| formula | symmetry | system | method | remark | ΔEf [eV] |
|---|---|---|---|---|---|
| tetragonal Ca2RhNi3Sb4 | P-4m2, tetragonal | point defect Sb(Ca)^{0}, vs. pure elements, 30 atoms/cell | MS-PBEl | doubtful: it includes the strain energy of another functional's geometry | 2.16 |
| tetragonal YSc2InN | P4/mmm, tetragonal | point defect V(In)^{0}, vs. pure elements, 30 atoms/cell | r2SCAN+SOC | - | 4.13 |
| monoclinic YAg5Al7 | C2, monoclinic | point defect V(Ag)^{0} (next to 4 Ag and 6 Al), vs. pure elements, 26 atoms/cell | r2SCAN+rVV10+SOC | doubtful: it includes the strain energy of another functional's geometry | 0.78 |
| rhombohedral In5Ga2As2Sb5 | R3m, rhombohedral | point defect V(Sb)^{0} (site 3 of 5), vs. pure elements, 42 atoms/cell | r2SCAN+D3(BJ)-ATM | doubtful: it includes the strain energy of another functional's geometry | 2.40 |